Calculations on the reaction As-Se + HF → As-F + H-Se of one molecule with one As-Se bond in non-crystalline As$_{2}$Se$_{3}$ (attack on the As of an AsSe3 unit at one 2.49 Å bond chosen for a low saddle point, leaving Se shared by 2 As with a bridging angle of 90°) with PBE0-D3(BJ) on r²SCAN+rVV10 geometries (remark: barely checked against measurements; a learned potential made the glass; probably about 0.2 eV too low, to judge by coupled cluster on molecules) yield a saddle-point energy (isolated molecule + pristine glass taken as zero) of 0.68 eV and an E$_{a}$ (from the molecule's lowest state next to the bond) of 0.92 eV.
Calculations on the reaction Al(CH3)3* → Al(CH3)2* + CH3* on Al-terminated γ-TiAl(110) precovered with 17.5 Al per nm² (1.37 nm² cell) with rev-vdW-DF2 (remark: this method puts whole depositions too far uphill; an adsorbed state may be short-lived) yield a ΔE of reaction with adsorbates at infinite separation of -0.08 eV.